DFT results

| Crystal | Symmetry | Case | Method | Remark | Result |
|---|---|---|---|---|---|
| Ba2SnTe3 | P-1 | I substituting for Te (5-fold site), 1 in 18 | r2SCAN+rVV10 | doubtful | total spin magnetic moment of the cell 0.000 μ_B; largest on-site spin moment 0.000 μ_B |
| MnSn4Te5 | I4 | neutral Te vacancy (next to 1 Mn and 5 Sn), 30-atom cell | GGA-PBEsol | not the ground state; doubtful: the moment doesn't fit the electron count, so bands are partly filled on this k-mesh | total spin magnetic moment of the cell 12.69 μ_B; largest on-site spin moment 4.266 μ_B |
| tetragonal SrTiO3 | I4/mcm, no. 140 | neutral Sr-on-Ti antisite defect (SrTi), 40-atom cell | r²SCAN | - | total spin magnetic moment of the cell 2 μ_B; largest on-site spin moment 0.467 μ_B |
| Ga5Al3P8 | Pmm2 | neutral P vacancy (site 2 of 5), 32-atom cell | GGA-PBEsol | doubtful: the moment doesn't fit the electron count, so bands are partly filled on this k-mesh | total spin magnetic moment of the cell 0.888 μ_B; largest on-site spin moment 0.089 μ_B |
| MgFe2P2O8 | P1 | neutral O vacancy (site 7 of 8), 26-atom cell | LDA+U | - | total spin magnetic moment of the cell 16 μ_B; largest on-site spin moment 3.620 μ_B |
| Ba2V2O7 | P-1, no. 2 | Mo at the vanadium position (Mo_{V}) (5-fold site), 1 in 8 | r²SCAN | doubtful: the cell isn't fully relaxed | total spin magnetic moment of the cell 1 μ_B; largest on-site spin moment 0.371 μ_B |
| Rb3Na2AuSb2 | R-3m, no. 166 | Si at the Sb position (SiSb), 1 in 8 | mBEEF | - | total spin magnetic moment of the cell 1 μ_B; largest on-site spin moment 0.170 μ_B |
| Cs3MnCl5 | I4/mcm, no. 140 | neutral Cs vacancy (VCs) (10-fold site), 36-atom cell | r²SCAN | - | total spin magnetic moment of the cell 19 μ_B; largest on-site spin moment 4.347 μ_B |
| hexagonal Pm2O3 | - | neutral Pm vacancy (VPm), 30-atom cell | r²SCAN | 4f levels left out; 4f moments left out | total spin magnetic moment of the cell 2.999 μ_B; largest on-site spin moment 0.588 μ_B |
| 4H-ZnS | - | Sn at the S position (SnS) (site 1 of 2), 1 in 16 | AM05+U | doubtful: the moment doesn't fit the electron count, so bands are partly filled on this k-mesh | total spin magnetic moment of the cell 0.626 μ_B; largest on-site spin moment 0.245 μ_B |
| Ba2CuAuO4 | P4/mmm, no. 123 | neutral native Cu interstitial (Cu_{i}), 32-atom cell | GGA-PBEsol | doubtful | total spin magnetic moment of the cell 0.000 μ_B |
| 2H-WTe2 | P63/mmc | Sc substituting for W, 1 in 8 | r2SCAN+rVV10 | doubtful | total spin magnetic moment of the cell 0.333 μ_B; largest on-site spin moment 0.084 μ_B |
| HfTiSi2O8 | Pm | N substituting for O (site 8 of 8), 1 in 32 | r2SCAN+D3(BJ)-ATM | - | total spin magnetic moment of the cell 1 μ_B; largest on-site spin moment 0.668 μ_B |
| MgCdZnSe3 | Imm2, no. 44 | neutral Cd vacancy (VCd), 30-atom cell | DFT-LDA | doubtful: the moment doesn't fit the electron count, so bands are partly filled on this k-mesh | total spin magnetic moment of the cell 1.242 μ_B; largest on-site spin moment 0.091 μ_B |
| LiSrBO3 | P21/c, no. 14 | K at the Sr position (KSr), 1 in 4 | r²SCAN | - | total spin magnetic moment of the cell 1 μ_B; largest on-site spin moment 0.130 μ_B |
| ZnTa2N4 | I41/amd, no. 141 | Cu at the Zn position (CuZn), 1 in 4 | OFR2 | doubtful: the moment doesn't fit the electron count, so bands are partly filled on this k-mesh | total spin magnetic moment of the cell 0.707 μ_B; largest on-site spin moment 0.303 μ_B |
| LaCrO4 | P21/c, no. 14 | Cl at the O position (ClO) (site 1 of 4), 1 in 16 | r2SCAN+rVV10 | - | total spin magnetic moment of the cell 5 μ_B; largest on-site spin moment 1.549 μ_B |
| half-Heusler NbCoGe | - | neutral Ge vacancy (VGe), 48-atom cell | GGA-PBEsol | doubtful: the moment doesn't fit the electron count, so bands are partly filled on this k-mesh | total spin magnetic moment of the cell 1.623 μ_B; largest on-site spin moment 0.088 μ_B |
| Zn3Si3WO12 | R3, no. 146 | Li at the Zn position (LiZn), 1 in 6 | GGA-PBEsol | - | total spin magnetic moment of the cell 1 μ_B; largest on-site spin moment 0.231 μ_B |
| K3B6O10Br | R3m, no. 160 | Sr at the K position (SrK), 1 in 6 | TASK | - | total spin magnetic moment of the cell 1 μ_B; largest on-site spin moment 0.219 μ_B |
| CdZn6O7 | Imm2, no. 44 | Cu at the Zn position (CuZn) (site 3 of 3), 1 in 12 | r2SCAN+D4 | - | total spin magnetic moment of the cell 1 μ_B; largest on-site spin moment 0.657 μ_B |
| AlBN2 | Imm2, #44 | Zn dopant on a B site (site 1 of 3), doped with 25% zinc | r2SCAN+D3(BJ) | doubtful | total spin magnetic moment of the cell 0.166 μ_B; largest on-site spin moment 0.067 μ_B |
| CoNiCuSi | F-43m | Mn substituting for Co, 1 in 8 | HISS | doubtful | total spin magnetic moment of the cell 15.54 μ_B; largest on-site spin moment 3.841 μ_B |
| Cd4Se3Te | Pc, no. 7 | Sb at the Se position (SbSe) (site 1 of 3), 1 in 12 | HSE | doubtful | total spin magnetic moment of the cell 1 μ_B |